Calculated properties

According to DFT (PBEsol), cubic Fe2GaGe (Fm-3m) has a wavenumber of the lowest-lying optical phonon at the Brillouin zone centre (negative if imaginary) of 159.6 cm⁻¹. At the HSE06 hybrid DFT level, tetragonal Ni4BC (P4/mmm) (using the Ag4BC cell parameters) (remark: without LO-TO splitting) shows a highest phonon wavenumber at q = 0 (without LO–TO splitting) of 180 cm⁻¹. At the PET-MAD-S 1.6 (machine-learned potential) level, tetragonal PtPd2Al (P4/mmm) (using the PtPd2In cell parameters) (remark: without LO-TO splitting) shows a highest phonon wavenumber at q = 0 (without LO–TO splitting) of 184 cm⁻¹. At the DFT (PBEsol) level, monoclinic CdHgSeTe (Pm) (uniaxial ε_[001] = +1.6%, ε_⊥ = 0) (remark: without LO-TO splitting) shows a highest phonon wavenumber at q = 0 (without LO–TO splitting) of 166 cm⁻¹. According to GFN1-xTB (tight binding), tetragonal BeCu2I4 (I-42m) (remark: without LO-TO splitting) has a highest phonon wavenumber at q = 0 (without LO–TO splitting) of 528 cm⁻¹. At the DFT (PBEsol) level, tetragonal Hf3AuCu2 (P4/mmm) shows a second-order elastic constant C33 of 160.3 GPa, a second-order elastic constant C44 of 47.37 GPa, a direction-averaged ω_p of 3.353 eV, an ab-plane unscreened plasma frequency of 3.613 eV, a c-axis Drude plasma frequency of 2.761 eV and a direction-averaged ρλ of 13.24 10⁻¹⁶ Ω m². At the rev-vdW-DF2 level, hexagonal LaPtTe (P-6m2) shows a V/N of 25.8 Å³ per atom. According to DFT (PBEsol), tetragonal WMo8 (I4/mmm) ((100) biaxial strain, ε = +3.6%) (remark: without LO-TO splitting) has a highest phonon wavenumber at q = 0 (without LO–TO splitting) of 250 cm⁻¹.